Calculated properties

Au₂PdZn (P4/mmm, #123) by PBEsol+SOC (remark: doubtful) => Fermi velocity averaged over the Fermi surface 7.990 10⁵ m/s
CoPd₃ (P4/mmm, #123) by LDA (remark: doubtful) => Fermi velocity averaged over the Fermi surface 3.464 10⁵ m/s
Ag₂InNi (I4/mmm, #139) by r2SCAN (remark: doubtful) => Fermi velocity averaged over the Fermi surface 8.673 10⁵ m/s
WTa2Pt (P4/mmm), on the lattice of WMo2Pt by r2SCAN (remark: doubtful) => Fermi velocity averaged over the Fermi surface 4.726 10⁵ m/s
CdGa (P-6m2, #187) by WC (remark: doubtful) => Fermi velocity averaged over the Fermi surface 11.58 10⁵ m/s
Ga₂Zr (P6/mmm, #191), [0001], [11-20] shear strain component = +4.5% by PBEsol (remark: doubtful) => Fermi velocity averaged over the Fermi surface 4.702 10⁵ m/s
CaSbSn₂ (P4/mmm, #123), (001) biaxial strain, ε = -4.5% by PBEsol (remark: doubtful) => Fermi velocity averaged over the Fermi surface 8.369 10⁵ m/s, strain energy 30.07 meV/atom
CuSn₂ (R-3m, #166), constrained to the AuSn₂ lattice by rMS-RPBEl (remark: doubtful) => Fermi velocity averaged over the Fermi surface 9.283 10⁵ m/s
AlZn₃ (P-6m2, #187) by LDA (remark: doubtful) => Fermi velocity averaged over the Fermi surface 9.427 10⁵ m/s
BaPtTe (P-6m2) by PBEsol (remark: doubtful) => Fermi velocity averaged over the Fermi surface 3.191 10⁵ m/s
ordered Ba₀.₇₅Sr₀.₂₅ (P-6m2, #187) by r2SCAN (remark: doubtful) => Fermi velocity averaged over the Fermi surface 2.071 10⁵ m/s
Ga₂Si (C2/m, #12) by PBEsol (remark: doubtful) => Fermi velocity averaged over the Fermi surface 12.41 10⁵ m/s